## CuNi(SO4)2 (space group P21/c)
r2SCAN+U results
site-averaged Cu spin moment (incl. induced contributions): 1 μ_B
site-averaged Ni spin moment (incl. induced contributions): 2 μ_B

## RbMnAsCl6 (space group P312, No. 149)
r2SCAN+U+rVV10 results
site-averaged Mn spin moment (incl. induced contributions): 5 μ_B

## RaNiF4 (space group Cmc21, No. 36)
r2SCAN+U results
site-averaged Ni spin moment (incl. induced contributions): 2 μ_B

## CrTiF6 (space group I4/mmm, No. 139)
r2SCAN+U results
remark: Some of its fitted couplings may be false, so none of these values can be relied on
site-averaged Cr spin moment (incl. induced contributions): 4 μ_B

## MgVF5 (space group P21/c, No. 14)
r2SCAN+U results
site-averaged V spin moment (incl. induced contributions): 2 μ_B

## CaAg2F6 (space group P-1, No. 2)
r2SCAN+rVV10 results
site-averaged Ag spin moment (incl. induced contributions): 1 μ_B

## Ba2CrF6 (space group P21/c, No. 14)
r2SCAN+U results
site-averaged Cr spin moment (incl. induced contributions): 4 μ_B

## BaCuIrO6 (space group C2, No. 5)
DFT (r2SCAN) results
site-averaged Ir spin moment (incl. induced contributions): 2 μ_B